{"formula": "amorphous Ga-Zn oxide (Ga:Zn = 2:1)", "case": "O atom (bonded to 2 Ga and 1 Zn; 3.89 Å from the defect) at an O vacancy with one H 2.6 Å away (charge -1; as H on metal; the missing O was bonded to 3 Ga; the metals nearest to the vacant site are Ga at 1.4 Å, Ga at 1.6 Å, Ga at 2.2 Å, Ga at 3.4 Å and Zn at 3.4 Å)", "xc": "LAK on r2SCAN geometries", "remark": "such values missed their lab check; a learned potential made the glass; metals trap two of the electrons", "¹⁷O NMR quadrupolar coupling parameter C_Q [MHz]": 5.61}
{"formula": "interstitial Ga near the interface of amorphous HfO2 on amorphous In3GaZn2O8", "case": "3.5 Å into the amorphous HfO2 from interface 1, bonded to 5 O at charge +3, bonded to 1 Hf + 3 O at charge +1", "xc": "HSE06", "remark": "one site in one model", "total spin magnetic moment (q = +3) [Bohr magnetons]": 0.00, "minimum bond length at the Ga atom (Ga–O bond), charge state +3 [Å]": 1.886, "intrinsic atomic orbital (IAO) partial charge of Ga in charge state +3 [e]": 0.99}
{"formula": "monoclinic HfO2", "sg": "P21/c", "case": "vacancy of Hf next to a vacancy of O, on the O site with 3 Hf neighbours at a mean 2.08 Å, net spin 1 μB at charge +1 and 0 μB at charge 0", "xc": "r2SCAN", "remark": "such energies were too low in their lab check", "vertical emission energy for radiative electron capture at charge state +1 [eV]": 2.49}
{"formula": "Hf(CH3)* → Hf* + CH3* on the Si-terminated HfSi(210) surface (b < c < a setting)", "xc": "r2SCAN+rVV10//rev-vdW-DF2", "remark": "the same calculation in rev-vdW-DF2 missed its lab check", "activation energy (Ea) relative to the adsorbed reactant state [eV]": 1.62}